Computed values

When the (100) surface plane of ordered Zr0.5Ti0.5Si [Pmn21, #31] (thickness t = 7.5 Å) is calculated with DFT (PBE), the N(E) within ~0.2 eV of EF is 0.600 states/eV per atom.

When Ag2CuSn [P21/m, #11] is calculated with rev-vdW-DF2, the N(E) within ~0.2 eV of EF is 0.247 states/eV per atom.

We ran DFT (PBE) on the (010) surface plane of PtPdSi2 [Pmc21, #26] (thickness t = 18.0 Å) and found that its N(E) within ~0.2 eV of EF is 0.415 states/eV per atom.

When the (110) surface plane of YPdGe [F-43m, #216] (thickness t = 11.4 Å) is calculated with DFT (PBEsol) (remark: doubtful), the N(E) within ~0.2 eV of EF is 0.604 states/eV per atom.